According to PET-OMat-S (machine-learned potential), PrFeGe3 in I4mm has an enthalpy of formation of -0.49 eV atom⁻¹.